DFT results

- Ba$_3$SSe$_2$ (Immm): HSE06 hybrid DFT maximum first-shell Se–neighbour separation r$_{max}$ 3.321 angstrom